{"formula": "lithium interstitial in amorphous Ru50Ti50", "case": "largest interstitial voids as initial sites, relaxed, arithmetic mean over sites", "xc": "RPBE on r2SCAN geometries", "remark": "the same calculation in r2SCAN missed its lab check; a learned potential made the glass; some hops don't start from their lowest state; single hops understate the barrier to diffusion", "barrier of the easiest single hop [eV]": 0.73}
{"formula": "hafnium interstitial in amorphous Ru46W28N26", "case": "largest interstitial voids as initial sites, relaxed, arithmetic mean over sites", "xc": "RPBE on r2SCAN geometries", "remark": "the same calculation in r2SCAN missed its lab check; a learned potential made the glass; single hops understate the barrier to diffusion", "barrier of the easiest single hop [eV]": 1.60, "solution energy at the easiest hop's saddle (against bulk Hf) [eV]": 0.02}